First-principles data

KC2N2I (C2/m)
functional: SCAN+rVV10
atomic volume: 23.4 Å³ per atom